Calculated properties

modified spinel zinc silicate, (001) in-plane biaxial strain of -3%
functional: HSE06 hybrid DFT
distance from Si to its farthest first-shell neighbor: 1.675 Å
lattice strain Δd/d0 of the (001) planes: 4.299 %